Computed values

a free-standing (-111) film of 5 cation layers cut from monoclinic (P21/c) HfO2, with 1 H2O taken up on each face per 44 Å² cell; one-shot HSE06 on r²SCAN+rVV10 orbitals and geometries (remark: not checked against measurements; sensitive to the arrangement of H; the k-mesh can miss a band edge); ionisation energy (mean of both faces): 7.20 eV; electron affinity (mean of both faces): 1.35 eV; calculated band gap (counting any surface states): 5.85 eV
substrate-free ZrO₂ film with a thickness of 6 cation layers, cut parallel to the (100) plane of the polar Pca21 crystal, P ∥ c, 1 HF(ads) per face, 26 Å² cell; one-shot HSE06 on r²SCAN+rVV10 orbitals and geometries (remark: this method missed its lab check; sensitive to the arrangement of H; the k-mesh can miss a band edge); ionisation energy (from the bulk band edge, mean of both faces): 8.74 eV
freestanding (111)-oriented nonpolar Pbcn Hf₀.₅Zr₀.₅O₂ thin film with a thickness of 3 cation layers, pristine surface, alternating planes of hafnium and zirconium, indexed using lattice parameters 4.9, 5.7 and 5.2 Å; one-shot HSE06 on r²SCAN+rVV10 orbitals and geometries (remark: this method missed its lab check; it may have no barrier to the lower form; only metastable; the k-mesh can miss a band edge); ionisation energy (from the bulk band edge, face with the higher vacuum level): 8.52 eV; ionisation energy (from the bulk band edge, face with the lower vacuum level): 8.42 eV